{"compound": "single Mo adatom at a close-packed step on Mo(110) with In in every other edge site", "method": "transition-state theory on r²SCAN+rVV10", "remark": "this method missed its lab check on barriers; the adatom is metastable, as it's lower once it enters or rearranges the surface; the slab's magnetism may be an artefact; the added element's arrangement is assumed", "hopping rate per path along the step edge, at its foot, at 25 °C [s⁻¹]": 0.010, "hopping rate per path along the step edge, at its foot, at 100 °C [s⁻¹]": 7.4, "hopping rate per path along the step edge, at its foot, at 250 °C [s⁻¹]": 14000, "hopping rate per path along the step edge, at its foot, at 400 °C [s⁻¹]": 900000}
{"compound": "one adsorbed Cu atom at an A-type step (square microfacet) of Cu(111) with an alternating Cu–Bi step edge", "method": "transition-state theory on PBEsol with r²SCAN+rVV10's prefactor", "remark": "the same calculation in r2SCAN+rVV10 missed its lab check on barriers; the adatom is metastable, as it's lower once it enters or rearranges the surface; the added element's arrangement is assumed", "hopping rate per path along the step edge, at its foot, at 25 °C [s⁻¹]": 1.2e+08, "hopping rate per path along the step edge, at its foot, at 100 °C [s⁻¹]": 9.1e+08, "hopping rate per path along the step edge, at its foot, at 250 °C [s⁻¹]": 9.4e+09, "hopping rate per path along the step edge, at its foot, at 400 °C [s⁻¹]": 3.4e+10}